formula; space group; system; method; result
YScPt4Al2; P-6m2; -; HSE06; density of states within about 0.4 eV of the Fermi energy 0.419 states/eV per atom
Mo15Ta; Pm-3m; neutral H interstitial defect, Ta-rich environment, 32 atoms per supercell; MACE-MPA-0 (machine-learned potential); E_form 0.45 eV
Ir2Y5O12; C2/m; -; GGA-PBEsol; "longitudinal wave velocity of the polycrystalline aggregate 6.043 km s⁻¹; speed of sound (shear waves, polycrystal) 3.129 km s⁻¹; elastic Debye temperature θD 443.3 K"
ZnPd3Pt3; P63/m; neutral antisite Pt on the Zn sublattice, 28-atom cell, chemical potentials of the pure elements; r²SCAN; E_form 1.25 eV